formula & case & method & remark & result \\
\hline
amorphous In-Zn mixed oxide with a molar In-to-Zn ratio of 2:1 & O atom (bonded to 2 In and 2 Zn; 3.91 Å from the defect) at interstitial H (charge -1; as a hydroxyl; nearest metals In at 2.2 Å, In at 2.5 Å, Zn at 2.5 Å, In at 2.9 Å and Zn at 3.2 Å) & DFT (r2SCAN) & such values missed their lab check; a learned potential made the glass; it may ionize in a larger cell; metals trap two of the electrons, and in HSE06 such forms are almost never as stable as charge +1 & ¹⁷O QCC (C_Q) -1.19 MHz; η$_{Q}$ 0.69 \\
protonolysis reaction Sn(CH$_{3}$O)$_{3}$Cl(g) + CH$_{3}$OH(g) → Sn(CH$_{3}$O)$_{4}$(g) + HCl(g) & - & r2SCAN-D4//ωB97X-D3(BJ) & - & enthalpy of reaction at 298 K 65.3 kJ/mol \\